First-principles data

With rev-vdW-DF2, we obtain for C in place of one Mo atom in the top plane of the Mo(100) surface (C relaxes off the site) (remark: metastable, as the impurity lies lower away from the site) a C z-coordinate relative to the top atoms of the clean slab (positive towards vacuum) of -1.01 Å, a C displacement from the ideal lattice site of 1.03 Å, a nearest-neighbor C–Mo distance of 2.16 Å, a C Bader charge of -1.28 e and a maximum host-atom displacement Δr$_{max}$ of 0.45 Å.